When sphalerite-type Al0.75Sc0.25N with 6.25% Be occupancy of the cation sites and a compensating vacancy fraction of 2.08% on the N sites (relaxed lattice parameters and positions (zero stress), one Al33Sc12Be3N47 SQS, no configurational averaging) is calculated with HSE06 on r²SCAN+rVV10 geometries (remark: not checked against measurements), the energy relative to the wurtzite phase is 102.9 meV per formula unit.
When Sc on C's site in 4H-SiC (P63mc) (on the 2b site with 4 Si neighbours at a mean 1.88 Å, with the pure elements as reservoirs) is calculated with rev-vdW-DF2 with HSE06 band edges (remark: not converged with the cell's size; not checked against measurements), the midgap formation energy is 6.90 eV and the ground-state defect charge for E_F − E_V = E_g/2 is 1 e.
We ran r²SCAN+rVV10 with PBEsol's Born charges and ε∞ on rutile-type TiO2 with 1 Bi on the Ti sublattice and 1 F on the O sublattice per 8-formula-unit cell (lowest-energy ordering found, stress-free Cm structure, ideal rutile setting with a ≤ b, clamped single-domain response at 0 K) (remark: this method missed its lab check; undoped rutile TiO2 comes out much too soft) and found that its isotropic average of the static dielectric tensor is 52.7, its ε_s along a is 45.5, its ε_b(0) is 45.5 and its static ε_r along c is 67.0.
When the reaction Mo(cht)(CO)3 → C10H7MoO3* + H* (by C-H scission; Mo(cht)(CO)3 = tricarbonyl(cycloheptatriene)molybdenum) on clean W(110) (supercell area of 1.13 nm²) is calculated with rev-vdW-DF2//r²SCAN+rVV10 (remark: r2SCAN+rVV10 missed its lab check on barriers), the energy of the transition state with respect to the separated reactants is -5.25 eV.
When a shorted metal-ferroelectric-metal structure of Pca2_1 Hf0.5Zr0.5O2(001) with Ti-terminated TiN(111) as top and bottom electrodes (8 cation planes thick, ordered alloy, rock-salt TiN strained to fit the film, abrupt single-domain model, polarization counted from cubic fluorite, with 1/2 O removed for each outermost cation at its top interface, polarized away from the top interface) is calculated with r²SCAN+rVV10 (remark: not checked against measurements; the film became distorted at an interface), the E_z in the film (+z along the out-of-plane polarization) is -3.0 MV/cm.
We ran r²SCAN on r²SCAN+rVV10 geometries on a surface Mo atom (bonded to O and 10 Mo, and to O and C of the adsorbate; 1.1 Å below the adsorbate-free surface's top heavy atom; one of 2 alike) beside intact adsorbed tricarbonyl(2,3-dimethylbutadiene)ruthenium on Mo(110) slab with a p(2×1) array of O adatoms in threefold-coordinated hollows (½ monolayer) (surface coverage 0.89 nm⁻²) (remark: at best metastable, as a reacted form is lower) and found that its atoms-in-molecules (AIM) charge on Mo in the ground state is 0.61 e, its Bader charge on Mo in the core-hole state, including the charge of the hole is 0.15 e and its range (max − min) of Mo 3d5/2 shifts over like atoms in the initial-state approximation is 0.13 eV.
We ran transition-state theory on HSE06-D3(BJ)//r²SCAN+rVV10 on the reaction PH2(tBu) → C4H10P* + H* (by P-H scission, with the H going to the surface's O; PH2(tBu) = (tert-butyl)phosphine) on non-crystalline HfO2 with 6.7 surface OH groups per square nanometer (supercell area 1.19 nm², p_gas = 10 Pa) (remark: r2SCAN+rVV10 missed its lab check on sticking probabilities; one patch of a glass that a learned potential made; other bonds change too) and found that its Arrhenius parameter E_a for the rate constant from the adsorbed state at 250 °C is 1.01 eV, its log10 of the first-order rate constant for reaction of the adsorbed species, in s⁻¹, at 250 °C is 2.5, its log10 of the reverse rate constant in s⁻¹ at 250 °C is 11.4 and its log10(forward TOF / s⁻¹) at 250 °C, without the back reaction is 0.6.
We ran HSE06 on interstitial H near the SiO2/Si0.75Ge0.25(001) interface, with Si0.75Ge0.25 strained to match Si (1.9 Å into the amorphous SiO2 from interface 2, bonded to 1 O at charge +1, bonded to 1 Si at charge -1, Fermi level at the VBM of Si0.75Ge0.25, against H2 molecules) (remark: one site in one model; not checked against measurements) and found that its formation energy (q = +1) is 0.76 eV.